{"formula": "V4W5", "sg": "C2/m", "xc": "DFT-PBEsol", "electronic DOS in a window of about ±0.2 eV centered on the Fermi energy [states/eV per atom]": 0.689}
{"formula": "Al1 Ni1 Ti6", "sg": "Pm-3", "xc": "DFT (r2SCAN)", "electronic DOS in a window of about ±0.2 eV centered on the Fermi energy [states/eV per atom]": 1.258}
{"formula": "SiO2", "sg": "P1", "case": "-1% uniaxial strain along [100]", "xc": "hybrid DFT (HSE06)", "a-axis length [Å]": 4.876, "cell parameter along the b axis [Å]": 7.110, "c-axis lattice parameter [Å]": 7.111, "density [g cm⁻³]": 1.953, "mean nearest-neighbor separation [Å]": 1.610, "shortest Si–neighbor distance in the first coordination shell [Å]": 1.600, "experiment": "unstrained SiO2 (α-tridymite, triclinic (pseudo-orthorhombic), P1): density = 2.281 g/cm³"}
{"formula": "Ge2S3Te", "case": "sheet, -0.8% biaxial strain in its plane", "xc": "r²SCAN+rVV10", "E_vac − EF [eV]": 5.30}